DFT results

Σ83 (735)[11-2] symmetric tilt grain boundary in rock-salt TaC
functional: DFT (PBEsol)
remark: not checked against measurements
grain boundary energy: 2.539 J/m^2

bare W(110) slab, MoCl5 adsorbed on a full inhibitor layer of 2,2,6,6-tetramethyl-3,5-heptanedione (enol) (bound by Hthd → C11H19O2* + ½ H2; 1.3 per nm²), 1.48 nm² surface unit cell
functional: r2SCAN+rVV10
shortest chlorine–tungsten distance, from the molecule to the surface: 2.54 angstrom
vertical distance of the precursor's Mo above the undisturbed layer's highest heavy atom: -0.5 angstrom
Q_Bader(adsorbate): -1.50 e